Simulation summary

tetragonal VCrRh₆ [P4/mmm, #123] by r²SCAN -> E_f -0.27 eV/atom
Ta2Mn21C6 [Fmm2] by r²SCAN -> E_f -0.01 eV/atom